{"formula": "Ti substituting for Ru at the Σ9 (221)[1-10] symmetric tilt grain boundary in CsCl-type RuAl", "case": "one solute atom per 0.80 nm²", "xc": "DFT-PBEsol", "remark": "not checked against measurements", "segregation energy at the most stable site, relative to a substitutional site in bulk RuAl (negative = favorable segregation) [eV]": -0.96}
{"formula": "Ni substituting for Ru at the coincidence interface of RuAl(110) with Ti-terminated TiN(111)", "case": "one solute atom per 1.64 nm², matched at 13:21 surface cells, rotated by 11.3°, TiN strained by 1.7% and -1.2%", "xc": "DFT-PBEsol", "remark": "not checked against measurements; an idealized interface, with no sites tried inside the TiN", "segregation energy at the most stable site, relative to a substitutional site in bulk RuAl (negative = favorable segregation) [eV]": -0.04}